| compound | case | functional | remark | Ca 2p BE shift referenced to the calcium-on-hafnium defect with charge -2 [eV] |
|---|---|---|---|---|
| baddeleyite-type hafnium(IV) oxide | niobium–calcium defect pair (NbHf–CaHf), charge -1, atom: Ca with 7 O at 2.20 to 2.39 Å, part of the defect | PBEsol ΔSCF on r2SCAN geometries | such values missed their lab check, which had only other elements | 0.36 |